Simulation summary

r2SCAN gives MgZn5S3Se3 (P3m1, no. 156) (-1.2% (0001) biaxial strain) a lattice strain Δd/d_0 of the (0001) planes of 0.751 %. r2SCAN+D3(BJ) predicts that 1T-hafnium disulfide (+1.5% (0001) biaxial strain) has a lattice strain Δd/d_0 of the (0001) planes of -0.655 %. r2SCAN predicts that GaAl2N3 (P3m1) (+2% biaxial strain in the (0001) plane) has a lattice strain Δd/d_0 of the (0001) planes of -0.729 %. r2SCAN predicts that Ge6SiC (P3m1) (-1.5% biaxial strain in the (0001) plane) has a lattice strain Δd/d_0 of the (0001) planes of 0.492 %. r2SCAN predicts that Sr3Ti2ZrO9 (P-3m1, no. 164) (-1.2% (0001) biaxial strain) has a lattice strain Δd/d_0 of the (0001) planes of 0.912 %. r2SCAN predicts that PtNi3O6 (R3) (+3% biaxial strain in the (0001) plane) has a lattice strain Δd/d_0 of the (0001) planes of -3.134 %. r2SCAN+rVV10 predicts that GeSc2STe3 (R3m, no. 160) (-0.5% (0001) biaxial strain) has a lattice strain Δd/d_0 of the (0001) planes of 0.265 %. r2SCAN gives rhombohedral nickel carbide (+2.4% (0001) biaxial strain) a lattice strain Δd/d_0 of the (0001) planes of -2.540 %. r2SCAN+rVV10 gives TaMoSe2Te2 (P3m1, no. 156) (-0.8% (0001) biaxial strain) a lattice strain Δd/d_0 of the (0001) planes of 0.287 %. r2SCAN predicts that Zn2SSe (P3m1, no. 156) (-0.5% (0001) biaxial strain) has a lattice strain Δd/d_0 of the (0001) planes of 0.269 %. r2SCAN predicts that InGaPSb (P3m1) (-1% biaxial strain in the (0001) plane) has a lattice strain Δd/d_0 of the (0001) planes of 0.452 %. r2SCAN gives Sr2Au3Ge (R-3m, no. 166) (-1.5% (0001) biaxial strain) a lattice strain Δd/d_0 of the (0001) planes of 1.360 %. r2SCAN gives InCdGaF6 (P312, no. 149) (+1.2% (0001) biaxial strain) a lattice strain Δd/d_0 of the (0001) planes of -2.150 %. r2SCAN gives InGa5Sb6 (R3, no. 146) (+2% (0001) biaxial strain) a lattice strain Δd/d_0 of the (0001) planes of -0.688 %. HSE06 predicts that In3Al2P2As3 (R3m) (-0.5% biaxial strain in the (0001) plane) has a lattice strain Δd/d_0 of the (0001) planes of 0.272 %. HSE06 predicts that Pb4Cd2Se5Te (P-3m1) (+0.75% biaxial strain in the (0001) plane) has a lattice strain Δd/d_0 of the (0001) planes of -0.727 %. r2SCAN gives ScAl3N4 (P3m1, no. 156) (+0.5% (0001) biaxial strain) a lattice strain Δd/d_0 of the (0001) planes of -0.382 %. r2SCAN gives Au2CrO2 (P-3m1) (+0.5% biaxial strain in the (0001) plane) a lattice strain Δd/d_0 of the (0001) planes of -0.350 %. r2SCAN predicts that Pb2SeTe (R-3m, no. 166) (+1.5% (0001) biaxial strain) has a lattice strain Δd/d_0 of the (0001) planes of -1.552 %. r2SCAN+rVV10 predicts that GeSb2Te4 (GST124) (R3m, no. 160) (+2% (0001) biaxial strain) has a lattice strain Δd/d_0 of the (0001) planes of -1.700 %. HSE06 gives Mg2Cd2HgTe5 (R3m, no. 160) (-2.4% (0001) biaxial strain) a lattice strain Δd/d_0 of the (0001) planes of 1.933 %. r2SCAN predicts that Al4PAs3 (R3m, no. 160) (+1% (0001) biaxial strain) has a lattice strain Δd/d_0 of the (0001) planes of -0.481 %. r2SCAN predicts that KCuCl2 (R-3m, no. 166) (-1% (0001) biaxial strain) has a lattice strain Δd/d_0 of the (0001) planes of 0.822 %. r2SCAN gives LaNiAl4Ge2 (R-3m) (+1% biaxial strain in the (0001) plane) a lattice strain Δd/d_0 of the (0001) planes of -0.513 %.